{"formula": "In4GaAs4Sb (010)", "sg": "No. 44", "case": "8.6 Å thick", "xc": "HSE06", "calculated band gap [eV]": 1.19}